First-principles data

P-AlCTi₃, Bi on the Al site, site fraction 1/8 by PET-OMat-S (machine-learned potential) -> substitution energy 1.0 eV
KNi2Sb2P2 (Immm), (100) surface plane, 12.6 Å film by PBEsol -> density of electronic states g(E) within roughly 0.2 eV on either side of the Fermi level 0.530 states/eV per atom
CuAsTe3 (P2_1) by LDA -> calculated energy gap between occupied and unoccupied states 0.062 eV
HfTiCu3 (P4/nmm), (100) surface, 7.9 Å film by LDA (remark: doubtful: it includes the strain energy of another functional's geometry) -> surface energy per unit area 2.7 J/m^2
V5Mo (P-3m1), neutral Mo vacancy (Vac_Mo), 36-atom cell, V-rich by PET-MAD-S 1.6 (machine-learned potential) -> E_f 3.0 eV
MgTiZn (P4/nmm) by MS-B86bl -> density of electronic states g(E) within roughly 0.2 eV on either side of the Fermi level 0.623 states/eV per atom
Ba4MgZn3Ge4 (Imm2) by HSE06 (remark: doubtful: it includes the strain energy of another functional's geometry) -> mixing energy relative to BaZnGe and BaMgGe in the P63/mmc structure 9.897 meV/atom
ScIrBi (F-43m), (110) surface, 11.3 Å film by vdW-DF3-opt1 -> density of electronic states g(E) within roughly 0.2 eV on either side of the Fermi level 0.793 states/eV per atom
MgSc2Ge2 (P4/mbm), (100) surface plane, 13.9 Å film by HSE06 -> calculated electronic band gap 0.0 eV
Pd3PtAu2Zn2 (I4mm) by PET-OMat-S (machine-learned potential) -> bulk modulus 150 GPa
ZrTiVN3 (P3m1), C substituting for N (next to 3 Ti and 3 V), 1 in 12 by PET-OMAD-S (machine-learned potential) -> substitution energy 1.3 eV
ordered Ge0.4Si0.6C, P on the Si site (P_Si) (site 2 of 3) in a sheet, 1 in 12 by PBEsol -> density of electronic states g(E) within roughly 0.4 eV on either side of the Fermi level 0.115 states/eV per atom